Calculated properties

[vdW-DF-cx] Li5Bi in R32: density of states within about 0.2 eV of the Fermi level = 0.391 states/eV per atom
[PBEsol] Na2LiTe3 in Cmcm: formation energy = -0.68 eV/atom